DFT results

r2SCAN+rVV10 gives NaGaTe2 [I4/mcm, #140] a mass per unit volume of 5.08 g/cc, an E_compound − E_competing phases of -2 meV/atom and a cohesion energy of 2.99 eV/atom. r²SCAN predicts that HfTi2Ge [P42/n, #86] has a mass per unit volume of 7.93 g/cc, an E_compound − E_competing phases of 76 meV/atom, a cohesion energy of 5.39 eV/atom and an electronic density of states at the Fermi level N(EF) of 0.54 per eV per atom. r2SCAN+rVV10 gives MnTi3Se6 [R-3, #148] a mass per unit volume of 5.40 g/cc, an E_compound − E_competing phases of 1 meV/atom and a cohesion energy of 4.72 eV/atom. GGA-PBEsol predicts that TiTc2Sb [Fm-3m, #225] has a mass per unit volume of 9.86 g/cc, an E_compound − E_competing phases of -32 meV/atom and an electronic density of states at the Fermi level N(EF) of 0.53 per eV per atom. r²SCAN predicts that Sc7Pt2S2 [C2/m, #12] has a mass per unit volume of 5.62 g/cc, an E_compound − E_competing phases of 88 meV/atom, a cohesion energy of 5.39 eV/atom and an electronic density of states at the Fermi level N(EF) of 0.67 per eV per atom. r2SCAN+rVV10 gives Sb2TeS5 [P21/m, #11] a mass per unit volume of 3.93 g/cc, an E_compound − E_competing phases of 52 meV/atom and a cohesion energy of 3.08 eV/atom. r²SCAN gives BeZnSi2P4 [I-4, #82] a mass per unit volume of 2.97 g/cc, an E_compound − E_competing phases of 10 meV/atom and a cohesion energy of 3.94 eV/atom. r²SCAN gives RhNb8Mo3O32 [P1, #1] a mass per unit volume of 4.42 g/cc, an E_compound − E_competing phases of 68 meV/atom and a cohesion energy of 6.15 eV/atom.